DFT results

[AMSET (on r2SCAN's bands)] NaBaSbSe3 (space group P21/c): μn (photodiode) = 19.5 cm² V⁻¹ s⁻¹, photodiode hole mobility μh = 2.8 cm² V⁻¹ s⁻¹
[AMSET (on r2SCAN's bands)] Ba3B2N4 (space group P212121), wavelength: 355, thickness: 2000, diameter: 50, bias: 3, gap: HSE06, bands: semilocal, hole mobility: 3 (remark: with an input set by hand): μn (photodiode) = 5.9 cm² V⁻¹ s⁻¹
[AMSET (on r2SCAN's bands)] BaCa2MgSi2O8 (space group P-3): μn (photodiode) = 39.2 cm² V⁻¹ s⁻¹, photodiode hole mobility μh = 1.0 cm² V⁻¹ s⁻¹
[AMSET (on r2SCAN's bands)] Ca3AlN3 (space group P21/c): μn (photodiode) = 88.1 cm² V⁻¹ s⁻¹, photodiode hole mobility μh = 2.4 cm² V⁻¹ s⁻¹
[AMSET (on r2SCAN's bands)] germanium diselenide (space group Fdd2), wavelength: 470, thickness: 400, diameter: 20, bias: 0.8, gap: G0W0, bands: semilocal: μn (photodiode) = 9.8 cm² V⁻¹ s⁻¹, photodiode hole mobility μh = 1.2 cm² V⁻¹ s⁻¹
[AMSET (on HSE06's bands)] InSiTe3 (space group R-3), wavelength: 980, thickness: 1500, diameter: 20, bias: 2, gap: HSE06, bands: hse06: μn (photodiode) = 83.2 cm² V⁻¹ s⁻¹, photodiode hole mobility μh = 129.4 cm² V⁻¹ s⁻¹
[AMSET (on HSE06's bands)] InSe2 (space group C2/m): μn (photodiode) = 268.5 cm² V⁻¹ s⁻¹, photodiode hole mobility μh = 51.8 cm² V⁻¹ s⁻¹
[AMSET (on r2SCAN's bands)] SnS2 (space group P21/c): μn (photodiode) = 40.5 cm² V⁻¹ s⁻¹, photodiode hole mobility μh = 1.1 cm² V⁻¹ s⁻¹
[AMSET (on r2SCAN's bands)] Sr3Ga2N4 (space group Pnna): μn (photodiode) = 69.6 cm² V⁻¹ s⁻¹, photodiode hole mobility μh = 1.4 cm² V⁻¹ s⁻¹
[AMSET (on r2SCAN's bands)] Tl2Cu2SnTe4 (space group Fmm2): μn (photodiode) = 117.7 cm² V⁻¹ s⁻¹, photodiode hole mobility μh = 32.4 cm² V⁻¹ s⁻¹
[AMSET (on r2SCAN's bands)] Tl2MgSnTe4 (space group I-42m), wavelength: 530, thickness: 500, diameter: 5, bias: 0, gap: HSE06, bands: semilocal: μn (photodiode) = 29.5 cm² V⁻¹ s⁻¹, photodiode hole mobility μh = 26.2 cm² V⁻¹ s⁻¹
[AMSET (on r2SCAN's bands)] BaCaTe4 (space group P4/nbm): μn (photodiode) = 34.3 cm² V⁻¹ s⁻¹, photodiode hole mobility μh = 53.5 cm² V⁻¹ s⁻¹
[AMSET (on r2SCAN's bands)] KBiO2 (space group C2/c): μn (photodiode) = 21.0 cm² V⁻¹ s⁻¹, photodiode hole mobility μh = 6.0 cm² V⁻¹ s⁻¹
[a device simulation on DFT inputs] Y3Si6N11 (space group P4bm), wavelength: 193, thickness: 2000, diameter: 50, bias: 3, gap: HSE06, bands: semilocal, electron mobility: 20 (remark: with an input set by hand): μn (photodiode) = 20.0 cm² V⁻¹ s⁻¹
[AMSET (on r2SCAN's bands)] Hg3ZrS2Cl6 (space group P21/c): μn (photodiode) = 2.9 cm² V⁻¹ s⁻¹, photodiode hole mobility μh = 0.8 cm² V⁻¹ s⁻¹
[AMSET (on HSE06's bands)] BiCuTe2 (space group Pnma): μn (photodiode) = 63.7 cm² V⁻¹ s⁻¹, photodiode hole mobility μh = 42.9 cm² V⁻¹ s⁻¹